According to PBEsol, Be4Hf3LuGe3Si (P-6m2) has a phonon-limited resistivity at 300 K along the best direction of 14.36 μΩ cm, a ratio of the highest to the lowest resistivity by direction of 1.32, a phonon-limited resistivity at 77 K by Ziman's formula of 2.07 μΩ cm, a rise of the phonon-limited resistivity with temperature at 300 K of 0.394 % per K, a Drude lifetime of the electrons at 300 K of 21.6 fs and a plasma energy in PBEsol of 3.81 eV.
According to r2SCAN, AlCu4Si (C2/m) has a phonon-limited resistivity at 300 K along the best direction of 6.71 μΩ cm.
At the r2SCAN level, ZrSi2 (Cmcm) (spin-orbit: if heavy) shows a phonon-limited resistivity at 300 K along the best direction of 12.41 μΩ cm, a ratio of the highest to the lowest resistivity by direction of 2.76, a phonon-limited resistivity at 77 K by Ziman's formula in r2SCAN, with any correction for spin-orbit coupling of 1.38 μΩ cm, a rise of the phonon-limited resistivity with temperature at 300 K in r2SCAN, with any correction for spin-orbit coupling of 0.411 % per K, a Drude lifetime of the electrons at 300 K in r2SCAN, with any correction for spin-orbit coupling of 20.7 fs and a plasma energy in r2SCAN, with any correction for spin-orbit coupling of 3.74 eV.
At the PBEsol level, PdNi8 (I4/mmm) shows a phonon-limited resistivity at 300 K along the best direction of 2.08 μΩ cm, a mean spin polarisation of a current that phonons alone scatter of 78 %, a size of the mean spin polarisation of a current that phonons alone scatter of 78 % and a largest spin polarisation along any direction of a current that phonons alone scatter of 79 %.
At the r2SCAN level, Ag4Li (I4/m) shows a phonon-limited resistivity at 300 K along the best direction of 3.54 μΩ cm, a ratio of the highest to the lowest resistivity by direction of 1.06, a phonon-limited resistivity at 77 K by Ziman's formula in r2SCAN of 0.63 μΩ cm, a rise of the phonon-limited resistivity with temperature at 300 K in r2SCAN of 0.361 % per K, a Drude lifetime of the electrons at 300 K in r2SCAN of 24.5 fs and a plasma energy in r2SCAN of 7.43 eV.
According to PBEsol, CaBaN4 (C2/m) has a phonon-limited resistivity at 300 K along the best direction of 14.44 μΩ cm, a ratio of the highest to the lowest resistivity by direction of 2.28, a phonon-limited resistivity at 77 K by Ziman's formula of 2.87 μΩ cm, a rise of the phonon-limited resistivity with temperature at 300 K of 0.388 % per K, a Drude lifetime of the electrons at 300 K of 8.8 fs and a plasma energy in PBEsol of 4.92 eV.
According to r2SCAN, GaInNi2 (Pmm2) (spin-orbit: if heavy) has a phonon-limited resistivity at 300 K along the best direction of 3.74 μΩ cm, a ratio of the highest to the lowest resistivity by direction of 8.56, a phonon-limited resistivity at 77 K by Ziman's formula in r2SCAN, with any correction for spin-orbit coupling of 1.43 μΩ cm, a rise of the phonon-limited resistivity with temperature at 300 K in r2SCAN, with any correction for spin-orbit coupling of 0.361 % per K, a Drude lifetime of the electrons at 300 K in r2SCAN, with any correction for spin-orbit coupling of 19.5 fs and a plasma energy in r2SCAN, with any correction for spin-orbit coupling of 5.26 eV.
According to r2SCAN, V3GeC (Cmcm) has a phonon-limited resistivity at 300 K along the best direction of 31.16 μΩ cm.
At the r2SCAN level, CuLa2SiSe (P6_3/mmc) (spin-orbit: if heavy) shows a phonon-limited resistivity at 300 K along the best direction of 43.04 μΩ cm, a ratio of the highest to the lowest resistivity by direction of 2.89, a phonon-limited resistivity at 77 K by Ziman's formula in r2SCAN, with any correction for spin-orbit coupling of 9.58 μΩ cm, a rise of the phonon-limited resistivity with temperature at 300 K in r2SCAN, with any correction for spin-orbit coupling of 0.356 % per K, a Drude lifetime of the electrons at 300 K in r2SCAN, with any correction for spin-orbit coupling of 13.4 fs and a plasma energy in r2SCAN, with any correction for spin-orbit coupling of 2.57 eV.
According to r2SCAN, Zr6GaN4 (Cmcm) has a phonon-limited resistivity at 300 K along the best direction of 40.48 μΩ cm.
According to PBEsol, ZnNi2Fe (P4/mmm) has a phonon-limited resistivity at 300 K along the best direction of 4.12 μΩ cm, a mean spin polarisation of a current that phonons alone scatter of 75 %, a size of the mean spin polarisation of a current that phonons alone scatter of 75 % and a largest spin polarisation along any direction of a current that phonons alone scatter of 82 %.
At the r2SCAN level, AlCu6Si (P-6m2) (spin-orbit: if heavy) shows a phonon-limited resistivity at 300 K along the best direction of 4.95 μΩ cm, a ratio of the highest to the lowest resistivity by direction of 1.47, a phonon-limited resistivity at 77 K by Ziman's formula in r2SCAN, with any correction for spin-orbit coupling of 0.88 μΩ cm, a rise of the phonon-limited resistivity with temperature at 300 K in r2SCAN, with any correction for spin-orbit coupling of 0.372 % per K, a Drude lifetime of the electrons at 300 K in r2SCAN, with any correction for spin-orbit coupling of 14.0 fs and a plasma energy in r2SCAN, with any correction for spin-orbit coupling of 7.45 eV.